Pr2GaSbO7 [Imma]
functional: r²SCAN
hole mass (along a): 2.5 m_e
hole mass (along b): 3.2 m_e
hole mass (along c): 6.7 m_e